Simulation summary

monoclinic HfO2, (Al(Hf)–Zr(Hf)) defect complex, charge 0, spin 1/2, about C1 symmetry, nucleus: Zr with 7 O at 2.05 to 2.42 Å, part of the defect, 4.75 Å from the atom with the most spin | DD-PBE0 on HSE06 geometries (remark: a lower, rearranged state exists) | quadrupole interaction constant eQV_zz/h for zirconium-91 -37.6 MHz | local spin population from Voronoi analysis 0.000 electrons
gold (100) surface, bare before adsorption, with 17.8 × 10¹⁴ H atoms/cm² adsorbed, reaction 1/2 H2(g) → H(surface), 1.34 nm² cell | r2SCAN+rVV10 (remark: this method missed its lab check; a rebuilt layer, which a real surface needn't reach) | mean ΔE_rxn from zero up to this coverage 0.17 eV | avg. reaction energy, initial coverage 11.9 nm⁻², final coverage as stated 0.41 eV
theta-Al2O3, Si(Al), charge 0, spin 1/2, on the Al site with 4 O at a mean 1.77 Å, about C1 symmetry, nucleus: Al with 6 O at 1.82 to 2.01 Å, 3.28 Å from the atom with the most spin | r2SCAN on HSE06 geometries (remark: this charge is never the stable one) | ²⁷Al CQ -4.94 MHz | local spin population from Voronoi analysis 0.018 electrons
LaF3(0001), ligand transfer F* + B(NMe2)3 → NMe2* + BF(NMe2)2, which hands NMe2 to a top La atom (originally bonded to 9 F), 1.33 nm² cell | rev-vdW-DF2//r2SCAN+rVV10 (remark: r2SCAN+rVV10 missed its lab check on barriers; a higher saddle may lie on the way; a lower path may exist; other bonds change too) | intrinsic activation energy (relative to the adsorbed reactant) 1.72 eV | ΔETS (relative to the separated reactants) 1.08 eV | reverse activation barrier relative to the adsorbed products 0.21 eV | overall energy barrier, desorption included (largest energy rise from any state to any later state) 1.86 eV
a single Co adatom on Rh(110) | r2SCAN+rVV10 (remark: this method missed its lab check on barriers; the slab's magnetism may be an artefact) | lowest hopping diffusion barrier 0.443 eV | ΔE_hop, second easiest direction 1.363 eV | barrier for replacement of a surface-layer atom by the adatom (exchange process) 0.595 eV
amorphous indium gallium oxide (1:5 In:Ga) with one O replaced by N, mean over 4 sites with 1 In + 3 Ga around the defect's anion, Fermi level at the conduction band minimum, against ½N2 and ½O2 | hybrid DFT (HSE06) (remark: a learned potential made the glass; not checked against measurements, and a related check on crystals missed) | energy of formation for charge state -1 3.28 eV
monoclinic ZrO2 (space group P2_1/c), (Si(Zr)–Si(Zr)) defect complex, charge -1, spin 1/2, about C1 symmetry, nucleus: Si with 6 O at 1.78 to 1.87 Å, part of the defect, 3.31 Å from the atom with the most spin | hybrid DFT (HSE06) (remark: this charge is never the stable one; the isotropic part lacks core polarization) | isotropic hyperfine interaction with the ²⁹Si nucleus -93.5 MHz | anisotropic ²⁹Si hyperfine constant b (A∥ = a + 2b) -1.58 MHz
quartz (SiO2) (space group P3_221), (Al(Si)–S(O)) defect complex, in its lowest form at each charge | hybrid DFT (HSE06) (remark: not checked against measurements) | lowest principal elastic dipole moment at charge -1 and EF = Ev (positive sign: defect expands the lattice) 2.0 eV | elastic dipole tensor, middle principal component, q = -1, EF at VBM, positive if the defect expands the lattice 4.8 eV | most positive principal value of the elastic dipole tensor for charge state -1, Fermi level pinned at the VBM (positive for an expansive defect) 11.4 eV
a-InGaZnO4 at a low density of 5.53 g/cm³, O atom (bonded to 2 In and 1 Zn; 3.61 Å from the defect) at an O vacancy with one H 2.6 Å away (charge -1; as H on metal; the missing O was bonded to 2 In and 1 Zn; the metals nearest to the vacant site are In at 1.5 Å, In at 1.9 Å, Zn at 3.3 Å, Zn at 3.4 Å and Zn at 3.5 Å) | HSE06 on r2SCAN geometries (remark: such values missed their lab check; a learned potential made the glass; the structure isn't a minimum in HSE06; metals trap two of the electrons, and in HSE06 such forms are almost never as stable as charge +1) | ¹⁷O C_Q 5.55 MHz
Ga2O3 in the amorphous phase, Ga atom (bonded to 4 O; 3.10 Å from the defect) at an O vacancy holding one H (charge +1; as H on metal; the missing O was bonded to 3 Ga; nearest metals Ga at 1.8 Å, Ga at 2.2 Å, Ga at 2.3 Å, Ga at 3.1 Å and Ga at 3.6 Å) | LAK on r2SCAN geometries (remark: such values missed their lab check; a learned potential made the glass) | ⁷¹Ga QCC (C_Q) -12.2 MHz
Gd-doped tetragonal (P42/nmc) HfO2 with Gd on 6.25% of cation sites and compensating vacancies on 1.56% of O sites, clamped to the polar phase's (001) plane at +3% biaxial strain, in its own lowest orientation, one quasi-random Hf30Gd2O63 cell | r2SCAN+rVV10 (remark: the tetragonal cell is distorted, and is tetragonal only on average) | mean bond length around Gd 2.369 Å
a free-standing (101) film of 8 cation layers cut from polar orthorhombic (Pca21) Hf0.5Zr0.5O2, polar axis c, Hf and Zr in alternate planes, with 1 NH3 taken up on each face per 37 Å² cell | r2SCAN+rVV10 (remark: not checked against measurements; it may have no barrier to the lower form; only metastable) | CN_eff (cation layer 1 from the polarization's positive face) 5.9 | CN_eff (cation layer 2 from the polarization's positive face) 6.4 | CN_eff (cation layer 3 from the polarization's positive face) 6.6 | CN_eff (cation layer 4 from the polarization's positive face) 6.5 | CN_eff (cation layer 5 from the polarization's positive face) 6.3 | CN_eff (cation layer 6 from the polarization's positive face) 6.5